formula	symmetry	case	theory	remark	result
HfSc3C2S2	P3m1, no. 156	-	r2SCAN+SOC	-	density of electronic states g(E) within roughly 0.4 eV on either side of the Fermi level 0.258 states/eV per atom
RhV3Nb2	P6_3/mmc, no. 194	Ta_{Nb}, 1 in 12	r2SCAN+SOC	-	density of electronic states g(E) within roughly 0.4 eV on either side of the Fermi level 0.980 states/eV per atom
UAs (uranium monoarsenide)	Pm-3m, no. 221	Sn_{As}, 1 in 16	DFT (PBEsol)	-	density of electronic states g(E) within roughly 0.4 eV on either side of the Fermi level 2.255 states/eV per atom; spin polarization near the Fermi level 74.09 %; total spin magnetic moment of the cell 42.21 μB; highest spin moment of any atom 2.207 μB
Al2Cu2PdFeHf2	Pmm2, no. 25	-	DFT (PBEsol)	-	density of electronic states g(E) within roughly 0.4 eV on either side of the Fermi level 0.545 states/eV per atom; highest spin moment of any atom 1.315 μB; spin polarization near the Fermi level -4.61 %
Al4NiPt3Sr2	C222, no. 21	Hf_{Sr}, 1 in 6	BEEF-vdW	-	density of electronic states g(E) within roughly 0.4 eV on either side of the Fermi level 0.574 states/eV per atom
2H-niobium disulphide	-	Br_{S}, 6.25% Br	rVV10	doubtful: the cells may differ in a second way, such as a distortion that only some of them made, so their differences needn't come from the stated change	density of electronic states g(E) within roughly 0.4 eV on either side of the Fermi level 0.610 states/eV per atom
U3As4	I-43d, no. 220	Nb_{U}, 1 in 12	HSE06 hybrid DFT	doubtful: the cells may be in different spin or electronic states, so their differences needn't come from the stated change	density of electronic states g(E) within roughly 0.4 eV on either side of the Fermi level 0.217 states/eV per atom; spin polarization near the Fermi level 79.23 %; highest spin moment of any atom 1.988 μB
ZnMn4N3	P6_3/mmc, no. 194	Al_{Zn}, 16.7% Al	r2SCAN meta-GGA	-	density of electronic states g(E) within roughly 0.4 eV on either side of the Fermi level 0.519 states/eV per atom; spin polarization near the Fermi level 21.77 %; total spin magnetic moment of the cell 65.76 μB; highest spin moment of any atom 3.050 μB
Al3IrRu2Sc3	P-62m, no. 189	V_{Sc}⁰, 27-atom cell	DFT (PBEsol)	-	density of electronic states g(E) within roughly 0.4 eV on either side of the Fermi level 0.599 states/eV per atom
MoSiC2	P-4m2, no. 115	-	DFT-LDA	-	density of electronic states g(E) within roughly 0.4 eV on either side of the Fermi level 0.640 states/eV per atom
Y4Fe4InGa	C2/m	-	HSE06 hybrid DFT	-	density of electronic states g(E) within roughly 0.4 eV on either side of the Fermi level 0.508 states/eV per atom; Voigt–Reuss–Hill shear modulus 36.40 GPa; aggregate Young's modulus Y (VRH) 95.67 GPa; highest Γ-point phonon frequency of the simulation cell 350.8 cm⁻¹; mixing energy relative to Y2Fe2In and Y2Fe2Ga in the Cmmm structure 8.220 meV per atom; Hill-averaged Poisson ratio 0.314
Au	Im-3m	-	DFT (PBEsol)	-	density of electronic states g(E) within roughly 0.4 eV on either side of the Fermi level 0.274 states/eV per atom
Cu2Ag7	R-3, no. 148	Cd_{Cu}, 1 in 8	r2SCAN+SOC	doubtful	density of electronic states g(E) within roughly 0.4 eV on either side of the Fermi level 0.235 states/eV per atom
BaSi2 (barium silicide)	P6/mmm, no. 191	-	r2SCAN meta-GGA	-	density of electronic states g(E) within roughly 0.4 eV on either side of the Fermi level 0.520 states/eV per atom
MnGaGe	P4/nmm	Re substituting for Ga, 1 in 8	r2SCAN meta-GGA	-	density of electronic states g(E) within roughly 0.4 eV on either side of the Fermi level 0.412 states/eV per atom; spin polarization near the Fermi level -13.03 %; total spin magnetic moment of the cell 24.83 μB; highest spin moment of any atom 3.390 μB
Co3Ru3MoW	P-6m2, no. 187	Rh_{Ru}, 1 in 9	DFT (PBEsol)	-	density of electronic states g(E) within roughly 0.4 eV on either side of the Fermi level 0.889 states/eV per atom
MoN	P3m1	Zr substituting for Mo, 1 in 18	DFT (PBEsol)	-	density of electronic states g(E) within roughly 0.4 eV on either side of the Fermi level 0.523 states/eV per atom
MoWTa2	Fm-3m, no. 225	V_{W}⁰, 32-atom cell	rMS-RPBEl	-	density of electronic states g(E) within roughly 0.4 eV on either side of the Fermi level 0.777 states/eV per atom
LaPt6Ga4	P-6m2	Hg substituting for Ga (9-fold site), 1 in 12	HSE06 hybrid DFT	-	density of electronic states g(E) within roughly 0.4 eV on either side of the Fermi level 0.344 states/eV per atom
Ta2W3S9Se	R3m	neutral S vacancy (site 7 of 9), 45-atom cell	r2SCAN+rVV10	-	density of electronic states g(E) within roughly 0.4 eV on either side of the Fermi level 0.233 states/eV per atom
InPd6Hf	P4/mmm, no. 123	-	DFT (PBEsol)	-	density of electronic states g(E) within roughly 0.4 eV on either side of the Fermi level 0.466 states/eV per atom
Ti2Hf5C7	P-1, no. 2	O_{C} (site 2 of 4), 1 in 14	DFT (PBEsol)	-	density of electronic states g(E) within roughly 0.4 eV on either side of the Fermi level 0.172 states/eV per atom
LaCuPdSb2	Cmme	Si substituting for Sb (4-fold site), 1 in 12	DFT (PBEsol)	-	density of electronic states g(E) within roughly 0.4 eV on either side of the Fermi level 0.416 states/eV per atom
FeCrCoO4	Imma, no. 74	-	r2SCAN meta-GGA	not the ground state	density of electronic states g(E) within roughly 0.4 eV on either side of the Fermi level 0.232 states/eV per atom; spin polarization near the Fermi level -27.55 %; highest spin moment of any atom 3.865 μB